monoclinic O<sub>3</sub>SnTa (100) in C2, slab thickness = 10.3 Å / r²SCAN / mean nearest-neighbour distance 1.970 angstrom / extent of the slab's atomic coordinates along the surface normal 10.23 angstrom / shortest nearest-neighbor distance 1.726 angstrom
tetragonal HfNi<sub>9</sub>Si<sub>2</sub> in P4/mmm, neutral Hf vacancy (V<sub>Hf</sub>), cell size N<sub>atoms</sub> = 48 / r²SCAN / density of states N(E) averaged over approximately E<sub>F</sub> ± 0.4 eV 0.760 states/eV per atom
UNi2 in P63/mmc / GGA-PBEsol / unit cell dimension a 4.841 angstrom / c-axis lattice parameter 8.126 angstrom [measured: a = 4.966, c = 8.252 Å (C14, X-ray diffraction)]
gamma-MoC in P-6m2, Co substituting for Mo, 1 in 18 / r2SCAN+rVV10 / density of states N(E) averaged over approximately E<sub>F</sub> ± 0.4 eV 0.266 states/eV per atom